First-principles data

With PET-OMat-S (machine-learned potential), we obtain for hexagonal CdK2P2Zn (space group P-6m2, #187) a stiffness matrix element C44 of 13.37 GPa, a Poisson's ratio from the Hill-averaged bulk and shear moduli of 0.233, a longitudinal wave velocity of the polycrystalline aggregate of 4.305 km s⁻¹, a transverse sound velocity v_t of the polycrystalline aggregate of 2.540 km s⁻¹ and a θ_D from elastic constants of 278.8 K.